When ZrPtGe (P-62m) is calculated with PBEsol, the stiffness matrix element C33 is 259.3 GPa, the stiffness matrix element C44 is 97.49 GPa, the ν (Hill average) is 0.364, the longitudinal acoustic velocity (polycrystalline average) is 4.673 km/s, the transverse acoustic velocity v$_{T}$ in polycrystalline form is 2.161 km/s and the Debye characteristic temperature from elastic data is 282.6 K.
When Ga3AlSb3As (Pm) is calculated with MACE-MPA-0 (machine-learned potential), the softest optical mode frequency at q = 0 (negative if unstable) is 46.43 cm^-1.
When WMo$_{3}$O$_{12}$ (Pm) is calculated with PBEsol, the ΔE$_{f}$ is -2.0 eV per atom.
We ran PET-OMAD-S (machine-learned potential) on Zn$_{2}$Mg$_{2}$SSe$_{3}$ (P3m1) and found that its softest optical mode frequency at q = 0 (negative if unstable) is 34.65 cm^-1.
We ran LDA (VWN) on Au2Cu3 (R-3m) and found that its DOS within ~0.2 eV of E$_{F}$ is 0.306 states/eV per atom.
We ran LDA on CdLiCsF$_{6}$ (P312) and found that its softest optical mode frequency at q = 0 (negative if unstable) is 57.24 cm^-1.
We ran r2SCAN+D3(BJ) on CuCs$_{2}$Fr$_{2}$Br$_{3}$ (Cmmm) and found that its ΔE$_{f}$ is -1.4 eV per atom.
We ran HSE06 on Pt$_{2}$TiSc (Pmma) and found that its calculated energy gap is 0.0 eV.
When AlGa$_{3}$PAs$_{3}$ (R3m) (under 4 GPa) is calculated with MACE-MPA-0 (machine-learned potential), the volume is 22 A^3/atom.
When Ba2OsBiO6 (R-3) (at 1.5 GPa) is calculated with SevenNet-l3i5+D3(BJ) (machine-learned potential) (remark: not the ground state), the softest optical mode frequency at q = 0 (negative if unstable) is 46.54 cm^-1.
When Pb$_{3}$SeTe$_{2}$ (P-3m1) is calculated with r²SCAN, the volume is 33 A^3/atom.
We ran HSE06 on TiRb$_{2}$Br$_{4}$I$_{2}$ (C2/m) and found that its calculated energy gap is 2.4 eV.
When SnRbP (R3m) is calculated with HSE12 (remark: doubtful), the electron band mass is 0.34 m0.
When BaCu4As2 (Cmmm) (+2.4% biaxial strain in the (100) plane, other dimensions held) is calculated with r²SCAN (remark: doubtful), the energy relative to the unstrained structure is 10.37 meV atom⁻¹.
We ran r²SCAN on Li$_{2}$KCsTe$_{2}$ (P4mm) and found that its volume is 34 A^3/atom.
We ran HSE06 on SnW$_{3}$ (Pm-3n) and found that its ΔE$_{f}$ is 0.4 eV per atom.